{"compound": "Ir₂PtRuSi₄", "space_group": "No. 6", "method": "PBE", "mean atomic volume [Å^3/atom]": 14.5}